Crystal & Symmetry & Case & Functional & Remark & Result \\
\hline
InGa2Al3As6 & P3m1 & - & r2SCAN+D3(BJ) & doubtful: the cell may not be fully relaxed & calculated band gap 1.01 eV \\
HfPd5 & Cmmm & - & PBEsol & - & atomic volume 15.2 Å³/atom \\
Mo$_2$Ti$_2$WC$_5$ & #160 & - & LDA & doubtful: it includes the strain energy of another functional's geometry & ΔE$_f$ -0.39 eV per atom \\
Bi$_2$GaZr$_3$Hf$_3$ & #189 & +4.5% biaxial strain in the (11-20) plane, other dimensions held & PBEsol & - & density of states N(E) averaged over approximately E$_F$ ± 0.2 eV 0.408 states/eV per atom; strain energy 61.79 meV/atom; avg. in-plane stress (+ = tension) 9.106 GPa \\
W2AuSe4 & Fd-3m & - & PET-OMat-S (machine-learned potential) & - & atomic volume 22.3 Å³/atom \\
In$_2$PAs & #6 & - & GFN1-xTB (tight binding) & - & Voigt–Reuss–Hill shear modulus 18.35 GPa; Young's modulus (Voigt–Reuss–Hill average) 49.98 GPa; Poisson's ratio (Voigt–Reuss–Hill average) 0.362; calculated Vickers hardness (empirical relation) 2.771 GPa; polycrystalline longitudinal elastic wave velocity v$_l$ 4.073 km/s; transverse elastic wave velocity in the polycrystal 1.896 km/s \\
Hf4Mn & Ibam & +1% biaxial strain in the (001) plane & LDA & doubtful: the smearing may have much effect on the result & density of states N(E) averaged over approximately E$_F$ ± 0.2 eV 1.352 states/eV per atom; largest single-site spin moment (m$_{max}$) 0.001 μB \\
VTi$_3$N$_4$ & #65 & - & PET-OMAD-S (machine-learned potential) & - & Voigt–Reuss–Hill shear modulus 155.8 GPa; Young's modulus (Voigt–Reuss–Hill average) 393.1 GPa; Poisson's ratio (Voigt–Reuss–Hill average) 0.262; polycrystalline longitudinal elastic wave velocity v$_l$ 9.178 km/s; transverse elastic wave velocity in the polycrystal 5.213 km/s; Debye temperature from elastic constants 827.3 K \\